Computed values

compound & symmetry & case & method & remark & result \\
\hline
arsenic telluride (As$_{2}$Te$_{3}$) & - & 2D sheet & HISS & - & IP 5.23 eV \\
MgAgCuIn & #216 & Ga substitutional on In, 1 in 8 & LDA & - & average DOS within approximately ±0.4 eV of the Fermi level 0.229 states/eV per atom \\
SnGe$_{5}$SSe$_{5}$ & #6 & neutral S antisite on the Ge site (site 3 of 5), 24-atom cell, from the pure elements & PBEsol & doubtful: it relaxed to a cell whose proportions differ from the given one's by over 8% & ΔE$_{f}$ 1.47 eV \\
Sc$_{4}$Al$_{3}$N$_{7}$ & #8 & S substitutional on N (site 4 of 7), 1 in 21 & SCAN+rVV10 & doubtful: it includes the strain energy of another functional's geometry & ΔE$_{sub}$ 2.51 eV \\
γ-gallium selenide & - & Ir substitutional on Ga (site 2 of 2), 1 in 14 & r2SCAN+D3(BJ) & - & net spin magnetization integrated over the cell 2 μB; maximum local spin moment 0.907 μB \\
RbClF (100) surface & #139 & 7.9 Å film & MS-PBEl & doubtful: it includes the strain energy of another functional's geometry & surface energy 0.27 J m⁻² \\
Al$_{4}$NP$_{3}$ & #160 & - & MACE-MPA-0+D3(BJ) (machine-learned potential) & - & ΔH$_{f}$ -0.61 eV/atom \\
Hf$_{3}$Zr$_{2}$TaN$_{6}$ & #156 & neutral Hf antisite on the Zr site (site 2 of 2), 48-atom cell & r2SCAN+rVV10 & - & average DOS within approximately ±0.4 eV of the Fermi level 0.264 states/eV per atom \\
Mg$_{2}$SiGeO$_{6}$ & #8 & - & PBEsol & - & average electron effective mass 0.38 m_0 \\
ScZr2P & Cmcm & (001) surface, 12.5 Å film & PBEsol & - & average DOS within approximately ±0.2 eV of the Fermi level 1.026 states/eV per atom \\
Ti$_{6}$Pb$_{2}$O (10$\bar{1}$0) surface & #164 & 15.4 Å film & LDA & - & workfunction 4.25 eV \\
CsCuAs (010) surface & #12 & 4.1 Å film & PBEsol & - & electron affinity (EA) 2.76 eV \\
W$_{3}$MoCrN$_{5}$ & #156 & Bi substitutional on Mo, 1 in 4 & PBEsol & - & ΔE$_{sub}$ 4.59 eV \\
BaMnP$_{2}$Se$_{8}$ (10$\bar{1}$0) surface & #147 & 10.5 Å film & WC & - & IP 5.64 eV \\
MgCd$_{5}$S$_{6}$ & #146 & neutral S vacancy (site 3 of 4), 24-atom cell, from the pure elements & HSE06 & doubtful: it includes the strain energy of another functional's geometry & ΔE$_{f}$ 2.92 eV \\
SrAu2Ga & P63/mmc & Cd substituting for Au, 1 in 16 & HSE06 & - & ΔE$_{sub}$ 0.55 eV \\